Formula; Space group; Case; Theory; Remark; Highest optical phonon frequency at Γ [cm⁻¹]
HgCd4SeTe4; R3m; (0001)-plane biaxial strain: +0.75%; r2SCAN meta-GGA; without LO-TO splitting; 180
SnMoSe4; Cm; -; r²SCAN+rVV10; without LO-TO splitting; 267